{"compound": "rhombohedral AgBiS2", "space_group": "R-3m", "method": "r2SCAN+rVV10", "lowest optical vibration at Γ [cm⁻¹]": 65, "highest vibration at Γ, with the longitudinal shift [cm⁻¹]": 258, "mean frequency of the polar vibrations [cm⁻¹]": 91}
{"compound": "BiSbTeS2", "space_group": "Pnma", "method": "r2SCAN+rVV10", "lowest optical vibration at Γ [cm⁻¹]": 14, "highest vibration at Γ, with the longitudinal shift [cm⁻¹]": 318, "mean frequency of the polar vibrations [cm⁻¹]": 45}
{"compound": "tetragonal Cs2PdCl4", "space_group": "P4/mmm", "method": "r2SCAN+rVV10", "lowest optical vibration at Γ [cm⁻¹]": 59, "highest vibration at Γ, with the longitudinal shift [cm⁻¹]": 326}
{"compound": "trigonal TiP2O6F2", "space_group": "P-3m1", "method": "r2SCAN+rVV10", "lowest optical vibration at Γ [cm⁻¹]": -45, "highest vibration at Γ, with the longitudinal shift [cm⁻¹]": 1297}
{"compound": "cubic Cs2BiCuBr6", "space_group": "Fm-3m", "method": "r²SCAN", "lowest optical vibration at Γ [cm⁻¹]": 24, "highest vibration at Γ, without the longitudinal shift [cm⁻¹]": 171}
{"compound": "MgGa2I4", "space_group": "C2/m", "method": "r2SCAN+rVV10", "lowest optical vibration at Γ [cm⁻¹]": 45, "highest vibration at Γ, with the longitudinal shift [cm⁻¹]": 246, "least principal static permittivity": 9.49}
{"compound": "BiB3S6", "space_group": "R3", "method": "r2SCAN+rVV10", "lowest optical vibration at Γ [cm⁻¹]": 66, "highest vibration at Γ, with the longitudinal shift [cm⁻¹]": 982}
{"compound": "tetragonal CsICl", "space_group": "I4/mmm", "method": "r2SCAN+rVV10", "lowest optical vibration at Γ [cm⁻¹]": 21, "highest vibration at Γ, with the longitudinal shift [cm⁻¹]": 193}
{"compound": "monoclinic K2TiS3", "space_group": "C2/c", "method": "r2SCAN+rVV10", "lowest optical vibration at Γ [cm⁻¹]": 54, "highest vibration at Γ, with the longitudinal shift [cm⁻¹]": 501}
{"compound": "tetragonal Ba2GeSb4S10", "space_group": "P42/mbc", "method": "r2SCAN+rVV10", "lowest optical vibration at Γ [cm⁻¹]": 38, "highest vibration at Γ, with the longitudinal shift [cm⁻¹]": 402, "mean frequency of the polar vibrations [cm⁻¹]": 87}
{"compound": "tetragonal VO(AsO4)", "space_group": "P4/n", "method": "r2SCAN+rVV10", "lowest optical vibration at Γ [cm⁻¹]": 101, "highest vibration at Γ, with the longitudinal shift [cm⁻¹]": 1063, "least principal static permittivity": 4.22}
{"compound": "orthorhombic BiO(IO3)", "space_group": "Pca21", "method": "r2SCAN+D4", "lowest optical vibration at Γ [cm⁻¹]": 46, "highest vibration at Γ, with the longitudinal shift [cm⁻¹]": 784, "least principal static permittivity": 17.43}
{"compound": "KBaP", "space_group": "Pnma", "method": "r2SCAN+rVV10", "lowest optical vibration at Γ [cm⁻¹]": 52, "highest vibration at Γ, with the longitudinal shift [cm⁻¹]": 247, "mean frequency of the polar vibrations [cm⁻¹]": 178}
{"compound": "tetragonal SnS", "space_group": "I41/amd", "method": "r2SCAN+rVV10", "lowest optical vibration at Γ [cm⁻¹]": -82, "highest vibration at Γ, with the longitudinal shift [cm⁻¹]": 297}
{"compound": "monoclinic ordered CsI1.5Br0.5", "space_group": "C2/m", "method": "r2SCAN+rVV10", "lowest optical vibration at Γ [cm⁻¹]": 41, "highest vibration at Γ, with the longitudinal shift [cm⁻¹]": 167}
{"compound": "orthorhombic Na2SiO3", "space_group": "Cmc21", "method": "r2SCAN+rVV10", "lowest optical vibration at Γ [cm⁻¹]": 140, "highest vibration at Γ, with the longitudinal shift [cm⁻¹]": 1111}